Calculations on gaseous MgCp2(OH2) (name: aquabis(cyclopentadienyl)magnesium) with G0W0@ωB97X-D3(BJ)//ωB97X-D3(BJ) (remark: not checked against measurements) yield an EB of occupied level 14 (numbered from the HOMO, degenerate levels grouped) of 26.3 eV and an EB of occupied level 15 (numbered from the HOMO, degenerate levels grouped) of 33.8 eV.